First-principles data

crystal, space group, theory, result
Hg2Cd2Se3Te, "R3m, rhombohedral", DFT-HSE06, calculated gap between filled and empty levels 0.118 eV
AlRu2Sc3, "P4/mmm, tetragonal", DFT-r2SCAN, volume 17 Å³/atom